{"formula": "Au5Zn4Ge", "sg": "P4/mmm", "xc": "HSE06 hybrid DFT", "density of states within about 0.2 eV of the Fermi energy [states/eV per atom]": 0.191}
{"formula": "SrTa2O6", "sg": "P4/mmm", "case": "+2% biaxial strain in the (001) plane, other dimensions held", "xc": "PET-OMAD-S (machine-learned potential)", "strain energy [meV/atom]": 15.79, "mean biaxial stress (tension positive) [GPa]": 8.846}
{"formula": "Co₈Mn₃FeGa₄ intermetallic", "sg": "Pm3̄m, cubic", "xc": "DFT (PBEsol)", "B0 [GPa]": 219}
{"formula": "Lu₈O₈H₇F", "sg": "R3m, rhombohedral", "case": "at 10 GPa", "xc": "r²SCAN+SOC", "volume [Å3/atom]": 11.0}